DFT results

compound; space group; case; method; lattice thermal conductivity [W/(m K)]; isotopically pure lattice thermal conductivity [W/(m K)]; lattice thermal conductivity in 100 nm grains [W/(m K)]; lattice thermal diffusivity [mm²/s]; isochoric heat capacity [MJ/(m³ K)]; heat capacity weighted anharmonic linewidth percent of frequency; observed
CrPSe₄; C2/m; at 600 K; r2SCAN+rVV10; 2.2; 2.3; 1.6; 1.3; 1.72; 2.2; -
Sn₂MgK₂S₆; C2/m; at 600 K; r2SCAN+rVV10; 1.2; 1.2; 1.0; 0.72; 1.65; 5.8; -
CaSnO₃ (calcium tin oxide); Pnma; at 300 K; r²SCAN; 6.8; 6.8; 4.7; 2.6; 2.64; 2.0; thermal conductivity = 3.33 W/(m K) (338.6 K, specimen density 5.08 g/cm3, 0.57% water absorption)
CrSbTe; P2₁3; at 600 K; r²SCAN; 6.7; 6.9; 4.1; 4.1; 1.65; 1.4; -